Computed values

Compound  Symmetry  System  Theory  Result
Pt<sub>2</sub>Si  Fm-3m  -  PBE  B<sub>0</sub> 209 GPa
In<sub>2</sub>GaP<sub>3</sub>  Imm2  applied [010]–[001] shear of +2.25%  PBE0@PBE  calculated band-gap energy 2.22 eV